DFT results

compound; symmetry; system; functional; remark; result
the reaction Si(CH3)3(OC(CH3)(CHC(CH3)(O)))* → Si(CH3)2(OC(CH3)(CHC(CH3)(O)))* + CH3* on Pt(111); -; -; harmonic transition-state theory on RPBE//rev-vdW-DF2; -; "common logarithm of the rate constant of the back reaction in s⁻¹ per site, at 300 °C and unit coverages -7.7; log10 of the reactive uptake coefficient per gas-surface collision at T = 300 °C -26.2"
CH2NH2* → CH2* + NH2* on the Ni/Si-terminated NiSi(010) surface (b < a < c); -; -; rev-vdW-DF2; this method missed its lab check; ETS − EIS, with the adsorbed reactant as initial state 1.25 eV
beta-Si3N4; P6_3/m; C–Hf defect pair (C_Si–Hf_Si), charge -2, atom: N with 1 C at 1.31 Å, 1 Si at 1.74 Å and 1 Hf at 2.11 Å, 1.3 Å from the defect; HSE06 ΔSCF on r2SCAN geometries; such values missed their lab check; "ΔEB(N 1s) relative to the same site in the perfect lattice -0.46 eV; N 1s core-level binding energy shift relative to the average over N sites in the perfect crystal -0.77 eV"
amorphous In-Ga mixed oxide with a molar In-to-Ga ratio of 1:2; -; O atom (bonded to 1 In and 3 Ga at 1.94 to 2.29 Å), defect-free, quenched sample 3; LAK on r2SCAN geometries; "such values missed their lab check; a learned potential made the glass"; NQCC C_Q for ¹⁷O 3.01 MHz
amorphous Ta2O5; -; reaction Ta-O + HCl → Ta-Cl + H-O of one molecule with one Ta-O bond, at one 1.89 Å bond picked for a low transition state, with the attacked Ta bonded to 5 O, and the leaving O to 2 Ta at an angle of 160° to the bond; rev-vdW-DF2 on r2SCAN+rVV10 geometries; "barely checked against measurements; a learned potential made the glass; probably about 0.2 eV too low, to judge by coupled cluster on molecules; the search is unsure in glasses with a metal; the attacked bond doesn't fully break; a higher saddle may lie on the way"; "transition state energy ETS (referenced to the free gas and pristine glass) 0.46 eV; E_act with respect to the molecule's most favorable state next to the bond 0.27 eV"
Mo; Im-3m; (100) cleavage through a layer of interstitial N, 2.52 N per nm² or 1 per 4 primitive cells of the plane, neutral cell, cut between atomic planes 1.58 Å apart, with N in the crystal before cleaving; r²SCAN; r2SCAN probably overstates the clean faces' magnetism; "partial charge on nitrogen from Bader analysis -1.53 e; minimum N-Mo distance 1.952 angstrom; elongation along the sheet normal 0.23 angstrom"
polar orthorhombic HfO2; Pca2_1; Ta–Y defect pair (Ta_Hf–Y_Hf), charge +1, spin 1/2, about C1 symmetry, nucleus: O with 3 Hf at 2.09 to 2.17 Å and 1 Y at 3.04 Å, 2.7 Å from the atom with the most spin; HSE06; the electron may be partly the host's own; "smallest-magnitude principal value of the ¹⁷O hyperfine tensor 0.35 MHz; ¹⁷O principal hyperfine coupling constant (middle by magnitude) 0.60 MHz; principal component of A(¹⁷O) with the largest absolute value -24.0 MHz; core-polarization contribution to the ¹⁷O isotropic hyperfine coupling constant 6.80 MHz"
pre-reaction complex of the gas-phase ligand exchange HfF4 + SiCl(CH3)3 → HfClF3 + SiF(CH3)3; -; singlet; r2SCAN-D4//ωB97X-D3(BJ); not checked against measurements; ΔH_298 with respect to the isolated reactants -42.0 kJ mol⁻¹
parallel bilayer of MgBr2 on SnSe2 with its upper layer shifted 5/12 of the cell's long diagonal from AbC CaB stacking; -; sites lettered from the bottom, anions in capitals, strained to a common lattice, AbC AbC is at 1/3; r2SCAN+rVV10; not checked against measurements; "total energy relative to the AbC AbC-stacked bilayer 7.19 meV per unit cell; interlayer spacing d (between the facing atomic planes) 3.343 angstrom; potential step ΔV (upper minus lower vacuum) 111.6 mV"
atomic N adsorbed on α-cristobalite SiO2(101) with 4.9 Si-H per nm²; -; coverage 0.61 per nm²; r2SCAN+rVV10; "not checked against measurements; at best metastable, as a reacted form is lower in r2SCAN+rVV10; a bond of the surface opens"; "electronic adsorption energy ΔE_ads, exothermic negative -0.33 eV; binding energy relative to ½ N2 (negative = more stable than ½ N2) 4.46 eV"
H interstitial in amorphous In-Sn-O (In:Sn = 5:1); -; 155-atom sample no. 3; DD-PBE0 + transition-state theory with r2SCAN prefactors; "a learned potential made the glass; the activation energy is too high, to judge by measurements on In-Ga-Zn oxides"; "base-10 logarithm of the defect diffusivity in cm²/s at 100 °C in the +1 charge state -19.2; base-10 logarithm of the defect diffusivity in cm²/s at 200 °C in the +1 charge state -15.2; base-10 logarithm of the defect diffusivity in cm²/s at 300 °C in the +1 charge state -12.7; base-10 logarithm of the defect diffusivity in cm²/s at 400 °C in the +1 charge state -10.9"
quartz-type GeO2; -; Hf–vacancy defect pair (Hf_Ge–V_O), charge +1, spin 1/2, about C1 symmetry; DD-PBE0 on HSE06 geometries; this charge is never the stable one; "integrated spin density summed over all Ge sites 0.65 electrons; integrated spin density summed over all Hf sites 0.00 electrons; integrated spin density summed over all O sites 0.35 electrons"